{"formula": "PdSr2", "sg": "I4/mcm, No. 140", "case": "(101) surface plane, 10.1 Å film", "xc": "GGA-PBEsol", "D(E) averaged from about 0.2 eV below to about 0.2 eV above E_F [states/eV per atom]": 0.617}
{"formula": "AuBaGe", "sg": "P-6m2, No. 187", "case": "(11-20) surface plane, 6.7 Å film", "xc": "r2SCAN+SOC", "D(E) averaged from about 0.2 eV below to about 0.2 eV above E_F [states/eV per atom]": 0.773}
{"formula": "NNi2Ti6", "sg": "C2/m, No. 12", "case": "(100) surface plane, 15.1 Å film", "xc": "HISS", "D(E) averaged from about 0.2 eV below to about 0.2 eV above E_F [states/eV per atom]": 0.481}
{"formula": "Co2PtNi3Al6", "case": "(100) film, about 12 Å thick ({102} on the underlying tetragonal axes), with Ru for the outermost Co", "xc": "HSE", "D(E) averaged from about 0.2 eV below to about 0.2 eV above E_F [states/eV per atom]": 0.280, "degree of spin polarisation around E_F [%]": -0.07, "largest single-site spin moment (m_max) [μB]": 1.356}
{"formula": "AlCuPdZn", "case": "thin film exposing the (110) face, about 11 Å thick, with In for the outermost Al", "xc": "GGA-PBEsol", "D(E) averaged from about 0.2 eV below to about 0.2 eV above E_F [states/eV per atom]": 0.325}
{"formula": "Ir8Ta", "sg": "I4/mmm, No. 139", "case": "(110) surface plane, 11.6 Å film", "xc": "MS-PBEl", "D(E) averaged from about 0.2 eV below to about 0.2 eV above E_F [states/eV per atom]": 1.140}
{"formula": "Ti5CrN6", "sg": "C2/m", "case": "(010) surface, 13.3 Å film", "xc": "HSE", "remark": "not the ground state", "D(E) averaged from about 0.2 eV below to about 0.2 eV above E_F [states/eV per atom]": 0.214, "degree of spin polarisation around E_F [%]": -4.06, "largest single-site spin moment (m_max) [μB]": 2.431}
{"formula": "ordered W0.5Mo0.5", "sg": "P4/nmm, No. 129", "case": "(100) surface plane, 11.1 Å film", "xc": "GGA-PBEsol", "remark": "doubtful", "D(E) averaged from about 0.2 eV below to about 0.2 eV above E_F [states/eV per atom]": 0.750}
{"formula": "Cu4GaPt", "sg": "P-3m1, No. 164", "case": "(11-20) surface plane, 8.3 Å film", "xc": "r²SCAN", "D(E) averaged from about 0.2 eV below to about 0.2 eV above E_F [states/eV per atom]": 0.323}
{"formula": "SrPd4Si4", "case": "(100) film, about 8 Å thick (on the ordered crystal's own axes), with Pt for the outermost Pd", "xc": "SG4", "D(E) averaged from about 0.2 eV below to about 0.2 eV above E_F [states/eV per atom]": 0.351}
{"formula": "Al5Co2Ni2Pt", "sg": "P4/mmm, No. 123", "xc": "r2SCAN+rVV10", "D(E) averaged from about 0.2 eV below to about 0.2 eV above E_F [states/eV per atom]": 0.395}
{"formula": "CoIr", "sg": "R-3m, No. 166", "case": "(10-11) surface plane, 4.5 Å film", "xc": "HSE", "remark": "doubtful: the cells may be in different spin or electronic states, so their differences needn't come from the stated change", "D(E) averaged from about 0.2 eV below to about 0.2 eV above E_F [states/eV per atom]": 0.319, "degree of spin polarisation around E_F [%]": 42.95, "largest single-site spin moment (m_max) [μB]": 2.270}